Simulation summary

Calculations on the band of the bend of CH bonded to two C and Ir (mixed with the rock of CH2 bonded to two C; the 8th highest in wavenumber of 8 such; one mode per cell) at the reacting site after the step O-H* + Ir(EtCp)(cod) → O-Ir(cod)* + EtCpH (cod = 1,5-cyclooctadiene) on SiO$_2$(101) (α-cristobalite, 4.9 single silanols/nm²) (1.6 nm² cell) with rev-vdW-DF2 (remark: not checked against measurements; the product may have lower forms) yield an infrared band strength per cell for out-of-plane polarisation of 39 km/mol.